Calculated properties

a free-standing (101) film of 5 cation layers cut from tetragonal (P42/nmc) HfO2, indexed on a 3.6 × 3.6 × 5.2 Å cell, bare | LDA on r2SCAN+rVV10 geometries (remark: not checked against measurements; it may have no barrier to the lower form; only metastable) | E_surf (mean of both faces) 1.5 J/m^2 | ΔE vs. bulk monoclinic (P21/c) 526.8 meV per cation | magnitude of the vacuum-level offset between the two faces 0.00 eV
free-standing TiO2 in the rutile structure (P42/mnm, (101) slab, thickness = 10 cation layers), before adsorption | PBEsol on r2SCAN+rVV10 geometries (remark: not checked against measurements) | E_surf (mean of both faces) 1.1 J/m^2 | magnitude of the vacuum-level offset between the two faces 0.00 eV
substrate-free ZrO2 film with a thickness of 8 cation layers, cut parallel to the (011) plane of the polar Pca21 crystal, polarized along c, with F⁻ and H⁺ adsorbed on the positive and negative surfaces respectively, each at a coverage of 1 per 38 Å² | HSE06 on r2SCAN+rVV10 geometries (remark: not checked against measurements) | E_surf (mean of both faces, relative to the crystal and free HF at 0 K) 0.9 J/m^2 | total energy referenced to the bulk monoclinic (P21/c) crystal and isolated HF molecules at T = 0 K 333.6 meV per cation | parent bulk phase energy with the monoclinic (P21/c) bulk set to zero 62.7 meV per cation
free-standing Hf0.5Zr0.5O2 slab (parent phase: monoclinic P21/c, orientation: (-101), cation layers: 12), Hf planes alternating with Zr planes, no capping or adsorbates | PBEsol on r2SCAN+rVV10 geometries (remark: not checked against measurements) | E_surf (mean of both faces) 1.4 J/m^2 | ΔE vs. bulk monoclinic (P21/c) 258.1 meV per cation | magnitude of the vacuum-level offset between the two faces 0.01 eV
free-standing β-Ga2O3 (010) slab (C2/m phase) with 10 cation layers, orientation given for a 12.2 × 3.0 × 5.8 Å bulk cell, top and bottom each with 3 × (O exchanged for 2 F) per 69 Å² | r2SCAN+rVV10 (remark: not checked against measurements) | E_surf (mean of both faces, relative to the crystal and free HF and H2O at 0 K) 0.3 J/m^2 | energy relative to the bulk β (C2/m) phase and free HF and H2O at 0 K 75.2 meV per cation | E_sub per substitution of 2 F for one O on the pristine slab, using HF and producing H2O (negative when energetically favoured) -2.061 eV | magnitude of the vacuum-level offset between the two faces 0.00 eV
free-standing (100) film of 5 cation layers cut from body-centred tetragonal (P42/mnm) AlN, 5.3 x 5.3 x 3.1 Å reference cell for hkl, uncovered surfaces | LDA on r2SCAN+rVV10 geometries (remark: not checked against measurements) | E_surf (mean of both faces) 1.8 J/m^2 | E_rel (ref. bulk WZ, P63mc) 443.9 meV per cation | energy of the crystal that it was cut from relative to the bulk wurtzite (P63mc) phase 81.2 meV per cation | magnitude of the vacuum-level offset between the two faces 0.00 eV